Calculated properties

When Hf on Mo's site in free-standing monolayer 2H-MoS2 is calculated with r²SCAN+rVV10, the q at E_F = E_VBM + E_g/2 is -1 e.
When N on an inner site of S in free-standing monolayer TiS3 is calculated with dielectric-dependent range-separated hybrid r²SCAN, the q at E_F = E_VBM + E_g/2 is 0.00 e, the upper limit of the stable charge-state range is 1 e and the lowest thermodynamically stable charge state is -1 e.
We ran r²SCAN+rVV10 on F adatom defect on a suspended 1T-HfS2 monolayer and found that its q at E_F = E_VBM + E_g/2 is -1 e.
When Os on W's site in free-standing monolayer 2H-WSe2 is calculated with rev-vdW-DF2, the q at E_F = E_VBM + E_g/2 is 0.00 e.
We ran dielectric-dependent range-separated hybrid r²SCAN on K adatom defect on a suspended 1T-ZrS2 monolayer and found that its q at E_F = E_VBM + E_g/2 is 1 e, its upper limit of the stable charge-state range is 1 e and its lowest thermodynamically stable charge state is 0.00 e.
We ran rev-vdW-DF2 on N on Cl's site in free-standing monolayer ZrNCl (β) and found that its q at E_F = E_VBM + E_g/2 is 0.00 e.
When S_i (intralayer) in free-standing monolayer 1T-PtS2 is calculated with dielectric-dependent range-separated hybrid r²SCAN (remark: a further charge may be stable), the q at E_F = E_VBM + E_g/2 is 0.00 e, the upper limit of the stable charge-state range is 1 e and the lowest thermodynamically stable charge state is -1 e.
We ran r²SCAN+rVV10 on O2 occupying one Se site in an unsupported 1T-phase SnSe2 monolayer and found that its q at E_F = E_VBM + E_g/2 is 0.00 e.
When Cl on Se's site in free-standing monolayer 2H-MoSe2 is calculated with rev-vdW-DF2, the q at E_F = E_VBM + E_g/2 is 1 e.
When 2H-WTe2 (monolayer, free-standing), defect: V_Te is calculated with dielectric-dependent range-separated hybrid r²SCAN, the q at E_F = E_VBM + E_g/2 is 0.00 e, the upper limit of the stable charge-state range is 0.00 e and the lowest thermodynamically stable charge state is -1 e.
We ran r²SCAN+rVV10 on freestanding monolayer h-BN with Pb substituted at the B site and found that its q at E_F = E_VBM + E_g/2 is -1 e.
We ran r²SCAN+rVV10 on an adatom of S on the Se face on free-standing monolayer MoSSe (Janus 2H) and found that its q at E_F = E_VBM + E_g/2 is 0.00 e.
We ran dielectric-dependent range-separated hybrid r²SCAN on Ru_Pt point defect in suspended monolayer 1T-PtSe2 and found that its q at E_F = E_VBM + E_g/2 is 0.00 e, its upper limit of the stable charge-state range is 1 e and its lowest thermodynamically stable charge state is -1 e.
We ran rev-vdW-DF2 on Ag on Te's site in free-standing monolayer 2H-MoTe2 and found that its q at E_F = E_VBM + E_g/2 is 0.00 e.
We ran HSE on Se at the W site of a free-standing 2H-phase Janus WSSe monolayer and found that its q at E_F = E_VBM + E_g/2 is 0.00 e, its upper limit of the stable charge-state range is 1 e and its lowest thermodynamically stable charge state is -1 e.
When a vacancy of As beside a vacancy of As in free-standing monolayer arsenene (buckled honeycomb) is calculated with rev-vdW-DF2, the q at E_F = E_VBM + E_g/2 is 0.00 e.
When Se vacancy in freestanding monolayer GaSe is calculated with dielectric-dependent range-separated hybrid r²SCAN, the q at E_F = E_VBM + E_g/2 is 0.00 e, the upper limit of the stable charge-state range is 2 e and the lowest thermodynamically stable charge state is -2 e.
We ran HSE on I_S point defect in suspended monolayer 1T-SnS2 and found that its q at E_F = E_VBM + E_g/2 is 1 e, its upper limit of the stable charge-state range is 1 e and its lowest thermodynamically stable charge state is 0.00 e.
We ran dielectric-dependent range-separated hybrid r²SCAN on a vacancy on an inner site of N in free-standing monolayer WSi2N4 (remark: a charge is only barely stable) and found that its q at E_F = E_VBM + E_g/2 is 0.00 e, its upper limit of the stable charge-state range is 1 e and its lowest thermodynamically stable charge state is -2 e.
When a pair of nitrogen atoms replacing neighboring sulfur atoms on opposite faces of a free-standing 2H-phase WS2 monolayer is calculated with dielectric-dependent range-separated hybrid r²SCAN, the q at E_F = E_VBM + E_g/2 is 0.00 e, the upper limit of the stable charge-state range is 0.00 e and the lowest thermodynamically stable charge state is -2 e.
When Cl_N (inner site) in free-standing monolayer MoSi2N4 is calculated with rev-vdW-DF2, the q at E_F = E_VBM + E_g/2 is 0.00 e.
We ran r²SCAN+rVV10 on a vacancy of S beside a vacancy of S across the layer in free-standing monolayer GeS (puckered) and found that its q at E_F = E_VBM + E_g/2 is 0.00 e.
When F adatom on free-standing monolayer phosphorene is calculated with rev-vdW-DF2, the q at E_F = E_VBM + E_g/2 is 0.00 e.
When substitutional defect Na_In in an unsupported InSe sheet one monolayer thick is calculated with dielectric-dependent range-separated hybrid r²SCAN (remark: a further charge may be stable), the q at E_F = E_VBM + E_g/2 is 0.00 e, the upper limit of the stable charge-state range is 2 e and the lowest thermodynamically stable charge state is -2 e.